Simulation summary

With HSE06 ΔSCF on r2SCAN geometries, we obtain for a Ti interstitial (Tiᵢ) in baddeleyite-type HfO₂ (charge 0, atom: Ti with 6 O at 2.05 to 2.62 Å and 3 Hf at 2.49 to 2.84 Å, part of the defect) (remark: such values missed their lab check, which had only other elements; the ground state's spin is unsure) a core-level Ti 2p binding-energy shift (relative to Ti on Hf's site at charge 0) of -6.99 eV.

Calculations on the etch step CHF3(g) → CHF2 (on 1 O and 1 Ti) + F (on 1 Ti) (CHF3 breaking its C-F bond) on tetragonal SrTiO₃(001) (clean, TiO₂-terminated) (cell area 1.21 nm²) with RPBE//r2SCAN+rVV10 (remark: not checked against measurements) yield an adsorption energy before reaction (negative if bound) of 0.10 eV and a reaction energy (from the separated reactants to the product) of -1.41 eV.

Calculations on a monolayer of NbOI₂-type TaOFCl (Cl and F on alternate bridges, with the metals paired across Cl) (geometry optimization started from a polar phase) with LDA (remark: not checked against measurements; it has no polar well) yield a lattice constant along the metal-oxygen chain axis of 3.814 Å, a lattice constant along the halogen-bridged axis of 6.154 Å, a thickness between its outer atomic planes of 3.83 Å and a metal dimerization (long minus short metal-metal distance across the halogen bridges) of 0.407 Å.

With RPBE//rev-vdW-DF2, we obtain for NH₃* → NH₂* + H* on Cp-precovered Rh(211) (1.7 Cp/nm²) (A = 1.78 nm²) (remark: the search may have missed a lower arrangement of the layer) an activation barrier from the adsorbed reactant of 0.91 eV and a reverse activation barrier from the separately adsorbed products of 1.31 eV.

Calculations on a surface In atom (bonded to 5 O, and to N of the adsorbate; 1.3 Å below the adsorbate-free surface's top heavy atom; one of 2 alike) beside the adsorbed product of the step OH* + NH3 → NH2* + H2O on hydroxylated bixbyite In₂O₃(111) surface with 3.4 bridging OH groups per nm² (adsorbate coverage of 0.56 per nm²) with r2SCAN ΔSCF on r2SCAN+rVV10 geometries (remark: the product may have lower forms) yield a core-level In 3d5/2 binding-energy shift (relative to the substrate's own line) of 0.14 eV, an initial-state part of the In 3d5/2 shift (relative to the substrate's own line) of 0.05 eV and a final-state (screening) part of the In 3d5/2 shift (relative to the substrate's own line) of 0.09 eV.

With r2SCAN+rVV10//rev-vdW-DF2, we obtain for CH3N(CH3)CHC(CH3)O adsorbed on Al/Cu-terminated η2-CuAl(001) (axes b < c < a) (remark: the same calculation in rev-vdW-DF2 missed its lab check) a formation energy (against CH4(g), H2O(g), NH3(g) and H2(g)) of 3.60 eV.

Calculations on an oxygen–silicon divacancy (V_O–V_Si) in α-quartz SiO₂ [P3₂21] (lowest formation energy configuration for each q) with r2SCAN (remark: not checked against measurements) yield a transition level above valence band (0/-1) of 2.59 eV.

With rev-vdW-DF2, we obtain for the band of the Si-Cl stretch of Cl bonded to Si (one mode per cell) at the reacting site before the step Cl* + H* → HCl(g) (at neighbouring atoms of two dimers in one row (Si-Cl and Ge-H)) on otherwise clean Si(001)-(2×1) surface (simulation cell of 2.4 nm²) a harmonic wavenumber of 497 cm-1.